Calculated properties

Within the Bethe-Salpeter equation (on r2SCAN's bands, from G0W0's gap), dolomite-type BaTi(BO3)2 (space group R-3) (gap: G0W0) is found to have a theoretical first bright exciton energy (based on the G0W0 gap) of 4.32 eV.

the rubidium barium tungsten oxide Rb₄Ba₅W₇O₂₈ (space group P2) was studied in r²SCAN, where its crystallographic density D_x equals 5.55 g/cm3, its formation energy with respect to competing phases equals 37 meV atom⁻¹ and its cohesive energy equals 6.05 eV atom⁻¹.